First-principles data

r2SCAN gives Mn substituting for Ti at the (101) twin boundary in C54 TiSi2 (2.49 solute atoms per nm², with a the shortest axis and c the longest) (remark: the functionals differ on the solute's moment) a Mn dopant magnetic moment of 1.97 μ_B. LDA predicts that Mn at the Σ3 (112)[1-10] symmetric tilt grain boundary in fcc Rh (substituting for Rh, 1.41 solute atoms per nm²) (remark: the solute's site lies off the boundary plane) has a Mn dopant magnetic moment of 2.73 μ_B.